DFT results

Crystal & Symmetry & Method & Bulk elastic modulus [GPa] \\
\hline
La4W3MoO14 & C2/m & r2SCAN+U & 184 \\
InPaO$_{4}$ & Pbcn & r2SCAN & 170 \\
Mg$_{3}$Fe$_{9}$O$_{16}$ & P2 & r2SCAN+U & 185 \\
ZrNb$_{2}$MoAs$_{4}$ & Pm & r2SCAN & 140 \\